Simulation summary

Within r2SCAN+rVV10, one Ar atom in SiO2 (amorphous) (most stable site in a single supercell, center 3.28 Å from the nearest unperturbed host atom, shortest guest–host distance d(Ar–O) = 3.30 Å, static) (remark: a learned potential made the glass) is found to have a highest harmonic frequency of the guest (host atoms fixed) of 70 cm^-1, a harmonic wavenumber ν̃ of the 2nd highest guest mode in a rigid glass matrix of 50 cm^-1 and a guest harm. vib. freq. (3rd highest, glass fixed) of 30 cm^-1.
Within r2SCAN+rVV10, one NH3 molecule in non-crystalline SiCN hydrogenated to 21 at.% H (cell formula Si46N32C26H28) (most stable site in a single supercell, center 2.33 Å from the nearest unperturbed host atom, shortest guest–host distance d(N–H) = 2.18 Å, static) (remark: the glass is a bond-switching model; for the intact gas, which may also react with the glass) is found to have a highest harmonic frequency of the guest (host atoms fixed) of 3530 cm^-1, a harmonic wavenumber ν̃ of the 2nd highest guest mode in a rigid glass matrix of 3510 cm^-1, a guest harm. vib. freq. (3rd highest, glass fixed) of 3410 cm^-1, an ω_harm of the guest (4th highest mode, fixed host) of 1640 cm^-1, an ω_harm of the guest (5th highest mode, fixed host) of 1630 cm^-1 and an ω_harm of the guest (6th highest mode, fixed host) of 1110 cm^-1.
Within r2SCAN+rVV10, one triplet O2 molecule in Al2SiO5 (amorphous) (at one cell's bottleneck, in a ring of 2 Al, 3 Si and 5 O atoms, centred 1.64 Å from the nearest atom of the undisturbed glass, closest contact O to Al 2.01 Å, at the transition state) (remark: a learned potential made the glass; the search can miss sites where the gas takes an electron or reacts) is found to have a highest harmonic frequency of the guest (host atoms fixed) of 1370 cm^-1, a harmonic wavenumber ν̃ of the 2nd highest guest mode in a rigid glass matrix of 390 cm^-1, a guest harm. vib. freq. (3rd highest, glass fixed) of 340 cm^-1, an ω_harm of the guest (4th highest mode, fixed host) of 290 cm^-1 and an ω_harm of the guest (5th highest mode, fixed host) of 280 cm^-1.
One CO2 molecule in Si32C16O48H32 model of organosilicate glass (SiCOH) in which one bridge in four is CH2 (at one cell's bottleneck, in a ring of 9 Si, 1 C and 8 O atoms, centred 2.24 Å from the nearest atom of the undisturbed glass, closest contact O to H 2.08 Å, at the transition state) was studied in r2SCAN+rVV10 (remark: the glass is a bond-switching model; a lower path may be missing), where its ω_harm of the guest (7th highest mode, fixed host) equals 110 cm^-1 and its ω_harm of the guest (8th highest mode, fixed host) equals 90 cm^-1.
One Ar atom in amorphous H12Si108 (a-Si:H, 10 at.% H) (most stable site in a single supercell, center 2.83 Å from the nearest unperturbed host atom, shortest guest–host distance d(Ar–Si) = 2.98 Å, static) was studied in r2SCAN+rVV10 (remark: a learned potential made the glass), where its highest harmonic frequency of the guest (host atoms fixed) equals 190 cm^-1, its harmonic wavenumber ν̃ of the 2nd highest guest mode in a rigid glass matrix equals 130 cm^-1 and its guest harm. vib. freq. (3rd highest, glass fixed) equals 70 cm^-1.
One Ar atom in hydrogenated amorphous silicon nitride (SiN:H) with 20% H (modelled as Si44N62H26) (at one cell's bottleneck, in a ring of 7 Si and 7 N atoms, centred 1.72 Å from the nearest atom of the undisturbed glass, closest contact Ar to H 2.33 Å, at the transition state) was studied in r2SCAN+rVV10 (remark: the glass is a bond-switching model; bonds of the glass change), where its highest harmonic frequency of the guest (host atoms fixed) equals 310 cm^-1 and its harmonic wavenumber ν̃ of the 2nd highest guest mode in a rigid glass matrix equals 220 cm^-1.
Within r2SCAN+rVV10, one CO2 molecule in amorphous SiO2 with one OH group to six Si (modelled as Si36O75H6) (at one cell's lowest site, centred 2.77 Å from the nearest atom of the undisturbed glass, closest contact O to H 2.69 Å, at rest) (remark: the glass is a bond-switching model) is found to have a highest harmonic frequency of the guest (host atoms fixed) of 2420 cm^-1, a harmonic wavenumber ν̃ of the 2nd highest guest mode in a rigid glass matrix of 1360 cm^-1, a guest harm. vib. freq. (3rd highest, glass fixed) of 640 cm^-1, an ω_harm of the guest (4th highest mode, fixed host) of 630 cm^-1, an ω_harm of the guest (5th highest mode, fixed host) of 150 cm^-1 and an ω_harm of the guest (6th highest mode, fixed host) of 120 cm^-1.
One He atom in Si28B6P4O75 glass (a borophosphosilicate with Si, B and P in the atomic proportions 14:3:2) (most stable site in a single supercell, center 2.97 Å from the nearest unperturbed host atom, shortest guest–host distance d(He–O) = 2.97 Å, static) was studied in r2SCAN+rVV10 (remark: the glass is a bond-switching model), where its highest harmonic frequency of the guest (host atoms fixed) equals 100 cm^-1, its harmonic wavenumber ν̃ of the 2nd highest guest mode in a rigid glass matrix equals 70 cm^-1 and its guest harm. vib. freq. (3rd highest, glass fixed) equals 70 cm^-1.
Within r2SCAN+rVV10, one HCl molecule in Si36F8O68 model of FSG (SiOF) containing 7 atom % F (most stable site in a single supercell, center 3.12 Å from the nearest unperturbed host atom, shortest guest–host distance d(H–F) = 2.01 Å, static) (remark: the glass is a bond-switching model) is found to have a highest harmonic frequency of the guest (host atoms fixed) of 2860 cm^-1, a harmonic wavenumber ν̃ of the 2nd highest guest mode in a rigid glass matrix of 230 cm^-1, a guest harm. vib. freq. (3rd highest, glass fixed) of 190 cm^-1, an ω_harm of the guest (4th highest mode, fixed host) of 100 cm^-1, an ω_harm of the guest (5th highest mode, fixed host) of 80 cm^-1 and an ω_harm of the guest (6th highest mode, fixed host) of 40 cm^-1.
One CO2 molecule in non-crystalline silicon oxycarbide containing 9 atom % C but no H (simulation cell Si42C10O64) (at rest in the deepest energy well of a single cell, centered 2.97 Å from the closest atom of the undisturbed matrix, with a closest O–O contact of 2.96 Å) was studied in r2SCAN+rVV10 (remark: the glass is a bond-switching model; for the intact gas, which may also react with the glass), where its ω_harm of the guest (7th highest mode, fixed host) equals 80 cm^-1, its ω_harm of the guest (8th highest mode, fixed host) equals 70 cm^-1 and its ω_harm of the guest (9th highest mode, fixed host) equals 40 cm^-1.
Within r2SCAN+rVV10, one H2O molecule in Sc2O3 (amorphous) (most stable site in a single supercell, center 2.3 Å from the nearest unperturbed host atom, shortest guest–host distance d(H–O) = 1.46 Å, static) (remark: a learned potential made the glass; for the intact gas, which may also react with the glass) is found to have an ω_harm of the guest (7th highest mode, fixed host) of 450 cm^-1, an ω_harm of the guest (8th highest mode, fixed host) of 300 cm^-1 and an ω_harm of the guest (9th highest mode, fixed host) of 220 cm^-1.
Within r2SCAN+rVV10, one HCl molecule in hydrogenated amorphous carbon (a-C:H) with 36% H (modelled as C96H54) (at one cell's bottleneck, in a ring of 24 C atoms, centred 1.65 Å from the nearest atom of the undisturbed glass, closest contact H to C 1.62 Å, at the transition state) (remark: the glass is a bond-switching model; for the intact gas, which may also react with the glass; a lower path may be missing) is found to have a highest harmonic frequency of the guest (host atoms fixed) of 2330 cm^-1, a harmonic wavenumber ν̃ of the 2nd highest guest mode in a rigid glass matrix of 680 cm^-1, a guest harm. vib. freq. (3rd highest, glass fixed) of 500 cm^-1, an ω_harm of the guest (4th highest mode, fixed host) of 320 cm^-1 and an ω_harm of the guest (5th highest mode, fixed host) of 130 cm^-1.
One H2 molecule in amorphous Si4O5N2 (at one cell's bottleneck, in a ring of 6 Si, 1 N and 5 O atoms, centred 2.11 Å from the nearest atom of the undisturbed glass, closest contact H to O 2.17 Å, at the transition state) was studied in r2SCAN+rVV10 (remark: a learned potential made the glass), where its highest harmonic frequency of the guest (host atoms fixed) equals 4480 cm^-1, its harmonic wavenumber ν̃ of the 2nd highest guest mode in a rigid glass matrix equals 830 cm^-1, its guest harm. vib. freq. (3rd highest, glass fixed) equals 620 cm^-1, its ω_harm of the guest (4th highest mode, fixed host) equals 550 cm^-1 and its ω_harm of the guest (5th highest mode, fixed host) equals 320 cm^-1.
One H2 molecule in Si22C22O33H66 model of organosilicate glass (SiCOH) with a methyl-to-silicon ratio of 1 (transition state with a closest contact of 2.34 Å between two H atoms, at the bottleneck of one cell, centered 2.02 Å from the nearest atom of the glass before insertion) was studied in r2SCAN+rVV10 (remark: the glass is a bond-switching model), where its highest harmonic frequency of the guest (host atoms fixed) equals 4400 cm^-1, its harmonic wavenumber ν̃ of the 2nd highest guest mode in a rigid glass matrix equals 440 cm^-1, its guest harm. vib. freq. (3rd highest, glass fixed) equals 330 cm^-1, its ω_harm of the guest (4th highest mode, fixed host) equals 270 cm^-1 and its ω_harm of the guest (5th highest mode, fixed host) equals 220 cm^-1.
One He atom in AlN (amorphous) (TS geometry, diffusion bottleneck of a single cell, ring with 4 Al and 4 N, center 1.26 Å from the nearest atom of the guest-free host, shortest contact d(He–Al) = 2.00 Å) was studied in r2SCAN+rVV10 (remark: a learned potential made the glass; bonds of the glass change), where its highest harmonic frequency of the guest (host atoms fixed) equals 930 cm^-1 and its harmonic wavenumber ν̃ of the 2nd highest guest mode in a rigid glass matrix equals 530 cm^-1.
One N2 molecule in Al2O3 (amorphous) (most stable site in a single supercell, center 1.64 Å from the nearest unperturbed host atom, shortest guest–host distance d(N–Al) = 2.45 Å, static) was studied in r2SCAN+rVV10 (remark: a learned potential made the glass; bonds of the glass change; for the intact gas, which may also react with the glass), where its highest harmonic frequency of the guest (host atoms fixed) equals 2460 cm^-1, its harmonic wavenumber ν̃ of the 2nd highest guest mode in a rigid glass matrix equals 270 cm^-1, its guest harm. vib. freq. (3rd highest, glass fixed) equals 240 cm^-1, its ω_harm of the guest (4th highest mode, fixed host) equals 230 cm^-1, its ω_harm of the guest (5th highest mode, fixed host) equals 190 cm^-1 and its ω_harm of the guest (6th highest mode, fixed host) equals 140 cm^-1.
One Ne atom in HfO2 (amorphous) (single-cell bottleneck, center-to-nearest-atom distance 1.56 Å in the pristine glass, closest approach 2.21 Å between Ne and O, evaluated at the transition state) was studied in r2SCAN+rVV10 (remark: a learned potential made the glass; bonds of the glass change; the gas only turns or shifts at the saddle), where its highest harmonic frequency of the guest (host atoms fixed) equals 400 cm^-1 and its harmonic wavenumber ν̃ of the 2nd highest guest mode in a rigid glass matrix equals 300 cm^-1.
Within r2SCAN+rVV10, one CH4 molecule in amorphous SiBCN with 8 at.% H (Si28B24N54C8H10 model) (most stable site in a single supercell, center 3.06 Å from the nearest unperturbed host atom, shortest guest–host distance d(H–B) = 2.61 Å, static) (remark: the glass is a bond-switching model; bonds of the glass change; for the intact gas, which may also react with the glass; counted from a lower form of the glass) is found to have an ω_harm of the guest (13th highest mode, fixed host) of 150 cm^-1, an ω_harm of the guest (14th highest mode, fixed host) of 140 cm^-1 and an ω_harm of the guest (15th highest mode, fixed host) of 110 cm^-1.
One HF molecule in hydrogenated amorphous silicon carbonitride (SiCN:H) with 39% H (modelled as Si36N22C28H54) (at one cell's bottleneck, in a ring of 13 Si, 10 C and 3 N atoms, centred 2 Å from the nearest atom of the undisturbed glass, closest contact H to H 1.58 Å, at the transition state) was studied in r2SCAN+rVV10 (remark: the glass is a bond-switching model; for the intact gas, which may also react with the glass), where its highest harmonic frequency of the guest (host atoms fixed) equals 3790 cm^-1, its harmonic wavenumber ν̃ of the 2nd highest guest mode in a rigid glass matrix equals 400 cm^-1, its guest harm. vib. freq. (3rd highest, glass fixed) equals 380 cm^-1, its ω_harm of the guest (4th highest mode, fixed host) equals 240 cm^-1 and its ω_harm of the guest (5th highest mode, fixed host) equals 150 cm^-1.
One H2O molecule in La2O3 (amorphous) (most stable site in a single supercell, center 2.51 Å from the nearest unperturbed host atom, shortest guest–host distance d(H–O) = 1.54 Å, static) was studied in r2SCAN+rVV10 (remark: a learned potential made the glass; for the intact gas, which may also react with the glass), where its highest harmonic frequency of the guest (host atoms fixed) equals 2590 cm^-1, its harmonic wavenumber ν̃ of the 2nd highest guest mode in a rigid glass matrix equals 2370 cm^-1, its guest harm. vib. freq. (3rd highest, glass fixed) equals 1660 cm^-1, its ω_harm of the guest (4th highest mode, fixed host) equals 1240 cm^-1, its ω_harm of the guest (5th highest mode, fixed host) equals 1090 cm^-1 and its ω_harm of the guest (6th highest mode, fixed host) equals 880 cm^-1.
One CO molecule in a-SiC:H (42 at.% H, Si40C44H60) (at one cell's bottleneck, in a ring of 10 Si and 10 C atoms, centred 1.61 Å from the nearest atom of the undisturbed glass, closest contact C to H 1.85 Å, at the transition state) was studied in r2SCAN+rVV10 (remark: the glass is a bond-switching model; for the intact gas, which may also react with the glass), where its highest harmonic frequency of the guest (host atoms fixed) equals 2090 cm^-1, its harmonic wavenumber ν̃ of the 2nd highest guest mode in a rigid glass matrix equals 320 cm^-1, its guest harm. vib. freq. (3rd highest, glass fixed) equals 290 cm^-1, its ω_harm of the guest (4th highest mode, fixed host) equals 200 cm^-1 and its ω_harm of the guest (5th highest mode, fixed host) equals 170 cm^-1.
Within r2SCAN+rVV10, one Ar atom in amorphous sp²-BN (TS geometry, diffusion bottleneck of a single cell, ring with 8 B and 8 N, center 2.03 Å from the nearest atom of the guest-free host, shortest contact d(Ar–B) = 2.45 Å) (remark: the glass is a bond-switching model) is found to have a highest harmonic frequency of the guest (host atoms fixed) of 330 cm^-1 and a harmonic wavenumber ν̃ of the 2nd highest guest mode in a rigid glass matrix of 130 cm^-1.
Within r2SCAN+rVV10, one Kr atom in Si27C18O45H54 model of organosilicate glass (SiCOH) with a methyl-to-silicon ratio of 2:3 (single-cell bottleneck, center-to-nearest-atom distance 1.68 Å in the pristine glass, closest approach 2.74 Å between Kr and H, evaluated at the transition state) (remark: the glass is a bond-switching model) is found to have a highest harmonic frequency of the guest (host atoms fixed) of 90 cm^-1 and a harmonic wavenumber ν̃ of the 2nd highest guest mode in a rigid glass matrix of 60 cm^-1.
One CO2 molecule in organosilicate glass (SiCOH) with CH3/Si = 1/3 (Si30C10O55H30 model) (at one cell's bottleneck, in a ring of 11 Si and 11 O atoms, centred 2.1 Å from the nearest atom of the undisturbed glass, closest contact O to H 2.34 Å, at the transition state) was studied in r2SCAN+rVV10 (remark: the glass is a bond-switching model), where its highest harmonic frequency of the guest (host atoms fixed) equals 2410 cm^-1, its harmonic wavenumber ν̃ of the 2nd highest guest mode in a rigid glass matrix equals 1350 cm^-1, its guest harm. vib. freq. (3rd highest, glass fixed) equals 640 cm^-1, its ω_harm of the guest (4th highest mode, fixed host) equals 630 cm^-1, its ω_harm of the guest (5th highest mode, fixed host) equals 270 cm^-1 and its ω_harm of the guest (6th highest mode, fixed host) equals 100 cm^-1.